Simulation summary

[HSE06 hybrid DFT] HfZrO4 in Pc, vacancy of O next to a vacancy of O, polar orthorhombic phase, Hf and Zr in alternate (001) planes, charge -1, spin 1/2, on the O site with 2 Hf and 2 Zr at a mean 2.19 Å and the O site with 2 Hf and 2 Zr at a mean 2.19 Å, about C1 symmetry, nucleus: O with 2 Hf at 2.04 to 2.13 Å and 1 Zr at 2.16 Å, 3.22 Å from the atom with the most spin (remark: this charge is never the stable one): Fermi contact hyperfine coupling a_iso of ¹⁷O = -8.02 MHz, anisotropic ¹⁷O hyperfine coupling constant b (A∥ = a + 2b) = -1.85 MHz, ¹⁷O quadrupolar coupling constant CQ = 1.36 MHz, quadrupole asymmetry parameter = 0.69, net unpaired spin inside the atomic Voronoi polyhedron = 0.027 electrons, PAW-sphere s spin population of the atom = 0.001 electrons
[PBEsol on HSE06 geometries] alpha-quartz O2Si in P3221, pair made of an Al-on-Si substitution and an As-on-Si substitution, charge +1, spin 1/2, about C1 symmetry, nucleus: O with 1 Si at 1.68 Å and 1 Al at 1.81 Å, with the most spin (remark: HSE06, which gave the structure, may spread the hole too far): Fermi contact hyperfine coupling a_iso of ¹⁷O = -15.8 MHz, anisotropic ¹⁷O hyperfine coupling constant b (A∥ = a + 2b) = -64.2 MHz, ¹⁷O quadrupolar coupling constant CQ = -5.37 MHz, net unpaired spin inside the atomic Voronoi polyhedron = 0.428 electrons
[DD-PBE0 on HSE06 geometries] α-Al2O3 in R-3c, pair made of a C-on-Al substitution and a H interstitial defect, charge +1, spin 1/2, about C1 symmetry, nucleus: O with 1 C at 1.40 Å and 1 Al at 1.99 Å, 1.4 Å from the atom with the most spin (remark: this charge is never the stable one): Fermi contact hyperfine coupling a_iso of ¹⁷O = -18.6 MHz, anisotropic ¹⁷O hyperfine coupling constant b (A∥ = a + 2b) = -12.8 MHz, ¹⁷O quadrupolar coupling constant CQ = -8.70 MHz, net unpaired spin inside the atomic Voronoi polyhedron = 0.059 electrons
[HSE06 hybrid DFT] wurtzite ZnO in P63mc, vacancy of Zn, charge 0, spin 1, about Cs symmetry, nucleus: O with 3 Zn at 1.89 to 1.90 Å, 3.51 Å from the atom with the most spin: Fermi contact hyperfine coupling a_iso of ¹⁷O = -3.59 MHz, anisotropic ¹⁷O hyperfine coupling constant b (A∥ = a + 2b) = -3.41 MHz, ¹⁷O quadrupolar coupling constant CQ = 2.99 MHz, quadrupole asymmetry parameter = 0.04, net unpaired spin inside the atomic Voronoi polyhedron = 0.043 electrons, PAW-sphere s spin population of the atom = 0.001 electrons
[r2SCAN on HSE06 geometries] bixbyite In2O3, Mg-on-In substitution, charge +1, spin 1, on the In site with 6 O at a mean 2.19 Å, about C1 symmetry, nucleus: O with 1 Mg at 2.20 Å and 2 In at 2.20 to 2.30 Å, with the most spin (remark: a lower, rearranged state exists; in a test radical the isotropic part was over 25% off the all-electron value): Fermi contact hyperfine coupling a_iso of ¹⁷O = -40.2 MHz, anisotropic ¹⁷O hyperfine coupling constant b (A∥ = a + 2b) = -51.0 MHz
[PBEsol on HSE06 geometries] monoclinic HfO2 in P21/c, Co interstitial defect, charge +2, spin 1/2, about Ci symmetry, nucleus: O with 4 Hf at 2.17 to 2.23 Å, 3.1 Å from the atom with the most spin, mean of 2 alike: Fermi contact hyperfine coupling a_iso of ¹⁷O = -0.21 MHz, anisotropic ¹⁷O hyperfine coupling constant b (A∥ = a + 2b) = -0.65 MHz, ¹⁷O quadrupolar coupling constant CQ = -0.53 MHz, net unpaired spin inside the atomic Voronoi polyhedron = 0.001 electrons
[PBEsol on HSE06 geometries] Si2N2O in Cmc21, O on N's site next to interstitial H, charge +1, spin 1/2, about C1 symmetry, nucleus: O with 2 Si at 1.62 to 1.63 Å, 2.81 Å from the atom with the most spin (remark: this charge is never the stable one): Fermi contact hyperfine coupling a_iso of ¹⁷O = -0.18 MHz, anisotropic ¹⁷O hyperfine coupling constant b (A∥ = a + 2b) = -1.03 MHz, ¹⁷O quadrupolar coupling constant CQ = -5.06 MHz, net unpaired spin inside the atomic Voronoi polyhedron = 0.006 electrons
[HSE06 hybrid DFT] GaInO4Zn in P2/m, pair made of a Si-on-Ga substitution and the Zn vacancy, Ga and Zn ordered in rows, charge 0, spin 1/2, about C1 symmetry, nucleus: O with 3 In at 2.09 to 2.10 Å, 3.07 Å from the atom with the most spin (remark: this charge is never the stable one): Fermi contact hyperfine coupling a_iso of ¹⁷O = -8.13 MHz, anisotropic ¹⁷O hyperfine coupling constant b (A∥ = a + 2b) = -5.31 MHz, ¹⁷O quadrupolar coupling constant CQ = 3.49 MHz, quadrupole asymmetry parameter = 0.15, net unpaired spin inside the atomic Voronoi polyhedron = 0.029 electrons, PAW-sphere s spin population of the atom = 0.001 electrons
[PBEsol on HSE06 geometries] β-Si3N4 in P63/m, vacancy of Si next to interstitial O, charge +3, spin 1/2, about C1 symmetry, nucleus: O with 2 N at 1.37 to 1.41 Å, part of the defect, 1.37 Å from the atom with the most spin: Fermi contact hyperfine coupling a_iso of ¹⁷O = -1.44 MHz, anisotropic ¹⁷O hyperfine coupling constant b (A∥ = a + 2b) = -12.4 MHz, ¹⁷O quadrupolar coupling constant CQ = 16.5 MHz, net unpaired spin inside the atomic Voronoi polyhedron = 0.062 electrons
[PBEsol on HSE06 geometries] monoclinic O2Zr, C-on-O substitution, charge +2, spin 1, on the O site with 3 Zr at a mean 2.09 Å, about C1 symmetry, nucleus: O with 3 Zr at 2.04 to 2.14 Å, 2.71 Å from the atom with the most spin (remark: this charge is never the stable one; the ground state is unsure): Fermi contact hyperfine coupling a_iso of ¹⁷O = -7.47 MHz, anisotropic ¹⁷O hyperfine coupling constant b (A∥ = a + 2b) = -4.31 MHz, ¹⁷O quadrupolar coupling constant CQ = -0.48 MHz, net unpaired spin inside the atomic Voronoi polyhedron = 0.060 electrons
[r2SCAN on HSE06 geometries] A-type La2O3, pair made of a H interstitial defect and interstitial O, charge 0, spin 1/2, about Cs symmetry, nucleus: O with 1 H at 1.47 Å and 4 La at 2.30 to 3.02 Å, part of the defect, 2.02 Å from the atom with the most spin (remark: this charge is never the stable one; in a test radical the isotropic part was over 25% off the all-electron value): Fermi contact hyperfine coupling a_iso of ¹⁷O = -121 MHz, anisotropic ¹⁷O hyperfine coupling constant b (A∥ = a + 2b) = -69.8 MHz
[DD-PBE0 on HSE06 geometries] zircon-type HfO4Si, O vacancy, charge +1, spin 1/2, about Cs symmetry, nucleus: O with 1 Si at 1.61 Å and 2 Hf at 2.22 to 2.23 Å, 1.61 Å from the atom with the most spin (remark: this charge is never the stable one): Fermi contact hyperfine coupling a_iso of ¹⁷O = -53.5 MHz, anisotropic ¹⁷O hyperfine coupling constant b (A∥ = a + 2b) = -13.6 MHz, ¹⁷O quadrupolar coupling constant CQ = 3.73 MHz, net unpaired spin inside the atomic Voronoi polyhedron = 0.085 electrons